Computed values

Pt1 Se1 Y2 (Cmcm) by Boltzmann equation in r²SCAN (remark: without scattering by electrons; metallic, and in good metals electrons carry most of the heat; the lattice part leaves out scattering by electrons, so may be too high) -> κL anisotropy (max/min) at 300 K from the r²SCAN phonon BTE 2.33, minimum over directions of the lattice thermal conductivity κl at 300 K from r2SCAN Boltzmann transport 2.33 W/(m·K), orientation-averaged phonon thermal conductivity at 300 K from r²SCAN Boltzmann transport calculations 4.30 W/(m·K)